First-principles data

Formula; Case; Theory; Remark; Result
bare germanium (001) wafer surface, 2×1 reconstructed; "reaction BH3(g) → BH2* + H* (dissociative adsorption; BH2 goes to the Ge atom and H to the Ga atom) at the two atoms of one dimer (bare Ge and bare Ga), slab model with a 2.56 nm² lateral cell"; r²SCAN+rVV10; -; "B-Ge distance at the transition state (a bond that the reaction forms) 2.02 Å; H-Ga distance at the transition state (a bond that the reaction forms) 1.58 Å; B-H distance at the transition state (a bond that the reaction breaks) 2.06 Å; lower bound on the transition state's imaginary frequency 467 cm-1"
H-terminated Si0.75Ge0.25(001)-(2×1) apart from the reaction site, pseudomorphically strained to Si (−1.0%); reaction B2H6(g) → BH3* + BH3(g) (dissociative adsorption) at the two atoms of one dimer (bare Ge and bare Ge), slab model with a 2.36 nm² lateral cell; r²SCAN+rVV10; "one random arrangement of the alloy; the saddle covers only part of the step"; "B-Ge distance at the transition state (a bond that the reaction forms) 2.53 Å; B-B distance at the transition state (a bond that the reaction breaks) 1.88 Å; B-H distance at the transition state (a bond that the reaction breaks, shorter of two) 1.34 Å; B-H distance at the transition state (a bond that the reaction breaks, longer of two) 1.76 Å; lower bound on the transition state's imaginary frequency 338 cm-1"